| Compound | Space group | Case | Functional | Result |
|---|---|---|---|---|
| TiNbMoN3 | R3c | (10-14) surface | DFT (r2SCAN) | surface energy σ 2.65 J/m^2 |
| ordered Sn0.5Ge0.5F3 | P312, trigonal | - | r2SCAN+rVV10 | enthalpy of formation -2.48 eV atom⁻¹ |
| Sc2TaN2 | P4/nmm | (111) surface | DFT (r2SCAN) | surface energy σ 1.61 J/m^2 |
| Ti2TaNb2O7(PO4)3 | P2/c, monoclinic | - | hybrid DFT (HSE06) | theoretical energy band gap 3.85 eV |
| ZnNiP2S6 | C2, monoclinic | - | r2SCAN+rVV10 | largest site-resolved magnetic moment 1.42 μB; saturation magnetic polarisation Js 0.00 T; ferromagnetic stabilization energy relative to the lowest competing magnetic order -3 meV per magnetic atom |
| Ba3Th3MoSb2 | P-62m, hexagonal | (21-30)-oriented surface | DFT (PBEsol) | surface energy σ 0.63 J/m^2 |
| YBiO4 | P4212 | - | HSE06+D3 | enthalpy of formation -2.13 eV atom⁻¹ |
| ScSb5O14 | P2_1, monoclinic | (100)-oriented surface, on: cation | DFT (r2SCAN) | energy of adsorption of H2O at a metal or metalloid ion site -1.07 eV; energy of adsorption of NH3 at a metal or metalloid ion site -1.43 eV; H2O adsorption energy minus NH3 adsorption energy on a metal/metalloid cation 0.36 eV |